{"formula": "AuHf₆Pd", "sg": "Pm3̄", "xc": "r2SCAN", "compression modulus [GPa]": 135}
{"formula": "Ge₆Mo₅Si₆Tc", "sg": "P2/c", "xc": "r2SCAN", "compression modulus [GPa]": 193}
{"formula": "Fe₂Sc", "sg": "Fd3̄m", "xc": "PBEsol", "compression modulus [GPa]": 155}
{"formula": "FeB-type lanthanum monosilicide", "sg": "Pnma", "xc": "r2SCAN", "compression modulus [GPa]": 70}